Calculated properties

Within DFT-PBEsol, Ga3NP2 (P3m1) is found to have a Hill shear modulus of 52.46 GPa, an isotropic Young's modulus in the Voigt–Reuss–Hill (VRH) scheme of 133.7 GPa, a C11 of 166.6 GPa, a C12 of 65.58 GPa, a C13 of 53.21 GPa and a C33 of 215.4 GPa.
GaBP₂ (P3m1) was studied in DFT-PBE (remark: without LO-TO splitting), where its highest-frequency Γ mode without LO–TO splitting equals 703 cm⁻¹.
NbTi₂CN₂ (I4/mmm) was studied in DFT (r2SCAN) (remark: without LO-TO splitting), where its highest-frequency Γ mode without LO–TO splitting equals 638 cm⁻¹.
GaCuTi₂ (P4/mmm) was studied in DFT-PBEsol (remark: without LO-TO splitting), where its highest-frequency Γ mode without LO–TO splitting equals 255 cm⁻¹.